1. rutile SnO2 (P42/mnm), S on O's site, in the growth that favours it most: r2SCAN with HSE06 band edges defect formation energy E^f for a mid-gap Fermi level 2.45 eV